{"formula": "BaCu2GeS4", "sg": "P3121", "xc": "r2SCAN+rVV10", "formation energy [eV/atom]": -1.0}
{"formula": "AlCTa2 MAX phase", "sg": "P63/mmc", "xc": "HSE06 hybrid DFT", "volume [Å³/atom]": 14}